Simulation summary

Q: What does DFT-r2SCAN give for an N dangling bond (backed by three Ga) with O in place of the N near the interface of Si3N4 on the polar faces of GaN (1.0 Å into the GaN from interface 2, the N face, (000-1), of GaN against Si3N4) (remark: one site in one model; the defect moves or rebonds away from this site; not checked against measurements)?
A: The passivation energy relative to molecular O₂ and N₂, EF at GaN mid-gap, negative when exothermic is -3.47 eV.